First-principles data

crystal	space group	theory	result
C8H14N6S2Zn	P-1, #2	r2SCAN+rVV10	occupation n_1s per H atom 0.6; H 1s-band center vs. VBM (occupied states) -5.91 eV; occupation n_3p per S atom 4.6; S 3p-band center vs. VBM (occupied states) -2.70 eV
Ba3Pd2As2	Immm	r2SCAN+rVV10	occupation n_4p per As atom 4.5; occupied As 4p band centre relative to E_F -2.34 eV